Simulation summary

[r2SCAN+rVV10] LiBa₂CuTe₄ in #115: calculated density = 5.90 g/cm^3, energy above the lowest-energy combination of other phases = 66 meV/atom, crystal binding energy relative to isolated atoms = 3.75 eV atom⁻¹, DOS(EF) = 0.12 per eV per atom
[r2SCAN with the coupling to phonons] Nb₆ZnTe in #200: electronic specific heat coefficient γ calculated with r2SCAN = 37.43 mJ/(mol K²)
[HSE06 hybrid DFT] Cs₂NaBiBr₆ in #225: calculated direct band gap = 4.10 eV
[r2SCAN meta-GGA] antiperovskite Fe₃PdN: calculated density = 8.41 g/cm^3, energy above the lowest-energy combination of other phases = -34 meV/atom, crystal binding energy relative to isolated atoms = 4.73 eV atom⁻¹, DOS(EF) = 0.66 per eV per atom
[HSE06 hybrid DFT] LiSi(HF₂)F₄ in #15: calculated energy band gap = 10.0 eV
[r2SCAN meta-GGA] BaRhSi in #198: net magnetic moment μ = 0.0 μ_B/atom
[r2SCAN meta-GGA] SrPd2 in P63/mmc: solar absorptance of a flat surface = 46 %, plasmonic quality factor −ε1/ε2 at 633 nm = 0.00, optical reflectivity at a wavelength of 633 nm = 52 %, daylight transmittance at a film thickness of 10 nm = 26 %, variation of reflectance R with polarisation at 633 nm = 12 points, median-to-maximum ratio of the plasma frequencies along the three principal axes = 1
[HSE06 hybrid DFT] Cs₄MgP₂ in #166: calculated direct band gap = 1.50 eV
[r2SCAN meta-GGA] ErNb₄C₅ in #194: formation energy = -0.6 eV atom⁻¹
[GW (G0W0@r2SCAN)] Fr4CdP2 in R-3m, start: r²SCAN: calculated energy band gap = 1.1 eV
[r2SCAN meta-GGA] Na₂Sr(CO₃)₂ in #146: formation energy = -2.1 eV atom⁻¹
[r2SCAN+rVV10] LiGaBr4 in P21/c: mh* along the heaviest direction = 10.22 mₑ, energy separation to the next band at the valence band maximum = 0.08 eV, minimum CB to CB+1 separation ΔE_min around the CBM = 0.21 eV, minimum energy spacing between the highest and second-highest valence bands near the band edge = 0.00 eV, magnitude of the exchange splitting of the conduction band edge = 0.00 eV, energy separation between the VBM and the opposite-spin valence band edge = 0.00 eV
[phonons alone in PBEsol, at 300 K] Mg3CuAl3Si2 in P-62m: electron mean free path at 300 K = 10.1 nm
[r2SCAN+rVV10] Ba₂Al₂GeSi in #187: mean atomic volume = 28 Å³ per atom
[r2SCAN meta-GGA] Na5Pb2H in Immm: formation energy = -0.2 eV atom⁻¹
[r2SCAN meta-GGA] rhombohedral perovskite mercury titanate in #167: net magnetic moment μ = 0.0 μ_B/atom